formula	symmetry	case	method	net spin on the atom (in its Voronoi cell) [electrons]
HfZrO4	Pc	Ge on Hf's site, polar orthorhombic phase, Hf and Zr in alternate (001) planes, charge +1, spin 1/2, about C1 symmetry, nucleus: Hf with 7 O at 2.01 to 2.60 Å, 2.6 Å from the atom with the most spin	r2SCAN on HSE06 geometries	-0.004